crystal & space group & case & functional & remark & result \\
\hline
gas-phase reaction La(Me-amd)3 → La(Me-amd)2 + Me-amd & - & Me-amd: N,N'-dimethylacetamidinato & a collision-limit estimate on ωB97M(2)//PBE0-D3(BJ) & not checked against measurements & maximum possible log10 k∞ at 200 °C, k∞ in s⁻¹ -30.9; maximum possible log10 k∞ at 300 °C, k∞ in s⁻¹ -22.2; maximum possible log10 k∞ at 400 °C, k∞ in s⁻¹ -16.1 \\
zinc-blende GeSi & F$\bar{4}$3m & diffusion of interstitial phosphorus, an ordered alloy, path: the lowest for long-range travel, charge +1 & r2SCAN & not checked against measurements & activation barrier for hopping 0.47 eV \\
otherwise Cl-passivated Si(001)-2×1 surface & - & reaction GeH3CH3(g) → GeH2CH3* + H* (dissociative adsorption) at the two atoms of one dimer (bare Si and bare Si), A = 2.36 nm² per surface cell & r2SCAN+rVV10 & - & bond distance of the new Ge-Si bond in the product state 2.40 Å; bond distance of the new H-Si bond in the product state 1.49 Å \\
Al$_4$Ca & I4/mmm & - & TASK & not checked against measurements & S$_F$, summed over both spins 14.1 Å⁻²; Fermi velocity averaged over the Fermi surface 8.70 ×10⁵ m/s; N(E$_F$) 0.245 states/(eV atom) \\
gas-phase reaction Sr(OtBu)2 → Sr(OH)(OtBu) + Me2C=CH2 & - & - & PBE0-D3(BJ) & not checked against measurements & ΔH_298K for the reaction 69.5 kJ mol⁻¹; reaction entropy ΔS$_r$ (298 K, 1 bar) 178 J/(mol K) \\
Br$_2$/a-Al$_2$O$_3$ with 7.2 surface OH groups per nm² & - & adsorbed as the whole molecule, 0.90 per square nanometre & r2SCAN+rVV10 & not checked against measurements; one small patch, and a learned potential made the glass; the surface is metastable, as it has a lower form; a bond of the surface opens & adsorption energy (negative if bound) -1.01 eV \\
gaseous OsF & - & name: osmium monofluoride & ωB97M-V//ωB97X-D3(BJ) & - & Os 6s character of the added electron's orbital in the geometry-optimised anion 78 %; Os 5d character of the added electron's orbital in the geometry-optimised anion 19 %; root-mean-square (RMS) radius of the orbital occupied by the extra electron in the geometry-optimized anion 1.9 Å \\
the aqueous conversion of [Zr(C5H7O2)(OH)3(H2O)] (distorted octahedral, singlet, ligand bound by 2 carbonyl O) to [Zr(C5H7O2)(OH)3] (trigonal bipyramidal, singlet, ligand bound by 2 carbonyl O) & - & balanced by liquid water; ligand, in any protonation state: acetylacetonate & LC-ωPBE-D3(BJ)/SMD//B3LYP-D4 with no outer waters & not checked against measurements & standard ΔG at 25 °C 16.3 kJ mol⁻¹ \\
isolated system of one neutral nitrogen atom and one neutral palladium atom & - & lowest electronic state found, relative to the separated-atom limit & scalar-relativistic Hartree-Fock & not checked against measurements & interaction energy at a separation of 1 Å 38.10 eV; interaction energy at a separation of 1.1 Å 22.79 eV; interaction energy at a separation of 1.2 Å 13.58 eV; interaction energy at a separation of 1.3 Å 8.040 eV; interaction energy at a separation of 1.4 Å 4.760 eV; interaction energy at a separation of 1.5 Å 2.779 eV \\
the gas-phase dissociative ionization e⁻ + SnH3Me → SnH3 + CH3⁺ + 2 e⁻ & - & - & r2SCAN-D4//ωB97X-D3(BJ) & not checked against measurements & 0 K thermochemical limit for the reaction 12.81 eV \\
gas-phase reaction Pd(PF3)4 → Pd(PF3)3 + PF3 & - & - & a collision-limit estimate on PBE0-D3(BJ) & not checked against measurements & maximum possible log10 k∞ at 200 °C, k∞ in s⁻¹ 11.4 \\
I⁻ + MoOCl⁺ ion-pair channel of gas-phase MoOClI under electron impact & - & - & ωB97M-V//ωB97X-D3(BJ) & not checked against measurements & 0 K thermochemical limit for the reaction 8.32 eV \\
bare ruthenium(0001) & - & tricarbonyl(1,3-cyclohexadiene)ruthenium adsorbed, A = 1.01 nm² per cell & r2SCAN+rVV10 & - & molecular adsorption energy (negative if bound) -4.23 eV \\
the gas-phase dissociation NiO → Ni + O & - & - & CCSD(T)//ωB97X-D3(BJ) & not checked against measurements; some of this molecule's thresholds have a large triples correction & BDE(0 K) 4.07 eV \\
the aqueous cleavage of the In-O bond of In(OH)2(H2O)-OZn(OH)(H2O)2 (a cluster model of an oxide of In, Ga, Zn or Sn, such as IGZO or ITO) by HF & - & 3 further explicit waters, etchant at 1 mol/L, a path on which the metal first binds the new group & ωB97M-V/SMD//B3LYP-D4 & this method missed its lab check; includes the metal's uptake of water; the metal may hold too few waters; forms with a further bridge, which can be much lower, were left out & electronic energy of the product complex relative to the isolated reactants -87.8 kJ mol⁻¹ \\
gas-phase dissociative ionization e⁻ + MoCl3(NCMe)2 → MoCl2(NCMe)2⁺ + Cl + 2 e⁻ & - & NCMe: acetonitrile & B2GP-PLYP-D3(BJ)//ωB97X-D3(BJ) & not checked against measurements & 0 K thermochemical limit for the reaction 9.59 eV \\
H$_3$PO$_4$-assisted hydrolysis of the Si–N bond in the SiCN cluster model Si(CH$_3$)(OH)$_2$-NHSiH$_3$ in aqueous solution & - & microsolvated by 3 extra waters, 1 mol/L etchant, associative route & PBE0-D3(BJ)/SMD//B3LYP-D4 & this method missed its lab check; the change with temperature is unreliable; ωB97M-V's Si-N barriers are far below those from measured etch rates & base-10 logarithm of the per-bond Eyring rate in s⁻¹ at 80 °C and an etchant concentration of 1 mol L⁻¹ 4.5; base-10 logarithm of the per-bond Eyring rate in s⁻¹ at 160 °C and an etchant concentration of 1 mol L⁻¹ 3.9 \\
*Ta(NH$_2$)F$_3$ → *Ta(HF)(NH)F$_2$ on ε-TaN(10$\bar{1}$1) (N-terminated) & - & - & optB88-vdW//rev-vdW-DF2 & this method puts whole depositions too far uphill & reaction energy E$_{rxn}$, non-interacting separate adsorbates 1.44 eV \\
Al at the coincidence interface of Cu(111) with Ta-terminated trigonal Ta2N(0001) & - & one solute atom per 0.72 nm², matched at 13:9 surface cells, rotated by 13.9°, Ta2N strained by -1.2% and -1.2% & r2SCAN & not checked against measurements; an idealized interface, with no sites tried inside the Ta2N; the conductor would break within itself first & free-surface segregation energy of a substitutional solute in copper, segregated to the Cu fracture surface (negative if bound) -0.16 eV \\
O-site F dopant in a-InGaZnO$_4$ (270 K/ps quench) & - & O site, originally CN = 4 with r(Ga–O) = 1.90, 2.04 Å and r(In–O) = 2.12, 2.30 Å & HSE06 & a learned potential made the glass; not checked against measurements; one site in one model & (+/−) defect level below the bottom of the conduction band -0.92 eV \\
the gas-phase reaction S(NH2)2 → S(NH2) + NH2 & - & - & CCSD(T)//PBE0-D3(BJ) & not checked against measurements & bond dissociation enthalpy at 298 K 246.8 kJ mol⁻¹ \\
an isolated pair of neutral Pd and Bi atoms & - & lowest electronic state found, relative to the separate atoms & scalar-relativistic Hartree-Fock & not checked against measurements & interaction energy at a separation of 0.9 Å 519.2 eV; interaction energy at a separation of 1 Å 331.4 eV; interaction energy at a separation of 1.1 Å 216.3 eV \\
adsorbed F atom on Si-terminated t-WSi$_2$(112) & - & - & r2SCAN+rVV10//rev-vdW-DF2 & the same calculation in rev-vdW-DF2 missed its lab check on binding energies & G$_{ads}$ (harmonic), 10 Pa, 200 °C -4.59 eV; G$_{ads}$ (harmonic), 10 Pa, 300 °C -4.38 eV; G$_{ads}$ (harmonic), 10 Pa, 400 °C -4.17 eV \\
Ir & Fm-3m & free-standing 0.22 nm thick (111) film, 1 atomic layer & PBEsol on rescaled r2SCAN geometries & the relaxation wasn't fully converged & N(E$_F$) 2.55 states/(eV atom) \\
the gas-phase dissociative ionization e⁻ + TeBr(NH2) → TeBr + NH2⁺ + 2 e⁻ & - & - & PBE0-D3(BJ)//ωB97X-D3(BJ) & not checked against measurements & 0 K thermochemical limit for the reaction 13.36 eV \\
gas-phase dissociative electron attachment e⁻ + Cu(NEtMe) → Cu⁻ + NEtMe & - & - & CCSD(T)//ωB97X-D3(BJ) & not checked against measurements & 0 K thermochemical limit for the reaction 0.93 eV \\
gas-phase reaction ZnH(NEt2) → Zn + HNEt2 & - & - & PBE0-D3(BJ) & not checked against measurements & ΔH_298K for the reaction 2.5 kJ mol⁻¹; reaction entropy ΔS$_r$ (298 K, 1 bar) 117 J/(mol K) \\
Si$_2$N$_2$O (disilicon dinitride oxide) & Cmc2$_1$ & complex formed by an interstitial hydrogen atom and boron incorporated on the silicon sublattice, charge 0, atom: B with 3 N at 1.48 to 1.49 Å, part of the defect & PBEsol ΔSCF on r2SCAN geometries & such values missed their lab check, which had only other elements & B 1s core-level shift with respect to B_Si in the -1 charge state 0.32 eV \\
chlorine-on-oxygen substitutional defect in amorphous indium-gallium-zinc oxide (In:Ga:Zn molar ratio of 1:1:4) & - & O site whose first shell was Zn at 1.94, 1.99, 2.01 and 2.02 Å, electron chemical potential at the CBM, atomic chemical potentials set by ½Cl$_2$ and ½O$_2$ & r2SCAN & a learned potential made the glass; not checked against measurements; one site in one model; may include the glass's own relaxation; in a larger cell the conduction band may take its electrons & formation energy in charge state -1 2.70 eV \\
hydrogenated amorphous Si network (H$_{12}$Si$_{108}$) in which 10% of the atoms are H & - & reaction Si-Si + NH3 → Si-NH2 + H-Si of one molecule with one Si-Si bond, representative site, bond length 2.37 Å, first shell of attacked Si: 4 Si, first shell of leaving Si: 4 Si at 90°, 96°, 116° to the bond & rev-vdW-DF2 on r2SCAN+rVV10 geometries & not checked against measurements; a learned potential made the glass; other bonds change too; some cells of the glass have a lower form & ΔE(free molecule + empty glass → pre-reaction complex) 1.84 eV \\
AlN (aluminum nitride) & - & interstitial gold atom & DD-RSH-CAM & a lower state may be missing; a further charge may be stable; this method missed its lab check & maximum stable charge state, q$_{max}$ 3 e; minimum stable charge q$_{min}$ -1 e \\
amorphous oxide with a metal composition of In:Ga:Zn = 4:2:3 & - & O atom (bonded to 3 In and 1 Zn at 2.08 to 2.37 Å), quenched sample no. 2, free of defects & r2SCAN with semicore states & such values missed their lab check; a learned potential made the glass & NQCC C_Q for ¹⁷O 3.40 MHz \\